{"formula": "SrMgZn2Ge2", "sg": "#164", "case": "neutral Vac_Ge, 24 atoms/cell", "xc": "SOGGA", "density of states within about 0.4 eV of the Fermi level [states/eV per atom]": 0.244}
{"formula": "ordered In0.5Ga0.5P0.25As0.75", "sg": "#42", "case": "neutral Vac_In, 32-atom supercell, elemental reference states", "xc": "MACE-MPA-0 (machine-learned potential)", "defect formation energy [eV]": 2.2}